formula  space group  case  theory  remark  result
Pb3SSeTe  P3m1  -  r2SCAN meta-GGA  -  E$_{f}$ -0.61 eV per atom
Ti$_{5}$Fe$_{4}$Ni  #123  -  r2SCAN+rVV10  -  E$_{f}$ -0.25 eV per atom
KYZnCl$_{6}$  #149  -  DFT-LDA  doubtful: it includes the strain energy of another functional's geometry  E$_{f}$ -2.02 eV per atom
RuAg$_{6}$Pd$_{2}$  #71  -  r2SCAN meta-GGA  doubtful  E$_{f}$ 0.17 eV per atom
CaPb$_{2}$Hf$_{3}$O$_{9}$  #65  at 3 gigapascals  r2SCAN meta-GGA  -  lattice constant a 5.782 Å; b 17.30 Å; c 4.071 Å; volumetric mass density 9.248 g cm⁻³; nearest-neighbor distance averaged over all atoms 2.173 Å; minimum distance from Hf to its nearest neighbors 2.029 Å
Sc$_{2}$Hf$_{6}$AsP$_{3}$  #38  -  PET-OMAD-S (machine-learned potential)  without LO-TO splitting  maximum zone-center phonon frequency (no LO-TO splitting) 328 cm-1
RhNi2Sn  P4/mmm  -  GGA-PBEsol  -  lattice constant a 3.763 Å; c 3.773 Å; volumetric mass density 10.53 g cm⁻³; nearest-neighbor distance averaged over all atoms 2.661 Å
SrMnZnP  P4/nmm  -  HSE06 hybrid DFT  doubtful  E$_{f}$ -0.53 eV per atom